According to r2SCAN+rVV10, FeCsS2 [Immm] has a density of 3.71 g/cm³, a decomposition energy ΔEd (compound minus competing phases) of -68 meV/atom and a cohesive energy of 4.06 eV atom⁻¹. Measurements on FeCsS2 (Immm) find a density of 3.64 g/cm³ (X-ray density, X-ray diffraction).

According to r²SCAN, Co8P [Cmmm] (remark: the magnetic order is undecided) has a largest local moment of 2.04 Bohr magnetons, a Js of 1.49 T, a magnitude of the spin polarization at the Fermi level of 51 % and a lowest energy among non-FM spin configurations, referenced to FM of 3.7 meV per magnetic atom.

According to r²SCAN, In6AuAg2 [I4/mmm] has a net magnetization of 0.00 μB per atom.

According to r²SCAN, SnNi4LuB [F-43m] has a cell volume per atom of 14.4 Å³/atom.